intermetallic Fe2Co5 (R-3m); SevenNet-0 (machine-learned potential); C44 82.46 GPa; VRH Poisson's ratio 0.305; polycrystalline longitudinal elastic wave velocity v_l 6.104 km s⁻¹; v_t (polycrystal) 3.231 km s⁻¹; elastic Debye temperature θ_D 493.4 K
TaVGe (tantalum vanadium germanide) (I4/mmm); SevenNet-l3i5 (machine-learned potential); C44 60.07 GPa; VRH Poisson's ratio 0.404